| compound | symmetry | theory | result |
|---|---|---|---|
| trigonal Pd<sub>2</sub>Co<sub>3</sub> | P3m1 | HSE06 | density of states within about 0.4 eV of the Fermi energy 0.372 states/eV per atom; degree of spin polarisation around E<sub>F</sub> -39.10 %; highest spin moment of any atom 2.369 Bohr magnetons |
| tetragonal Sn<sub>2</sub>CsBr<sub>5</sub> | I4/mcm | r²SCAN | ΔH<sub>f</sub> -1.29 eV/atom |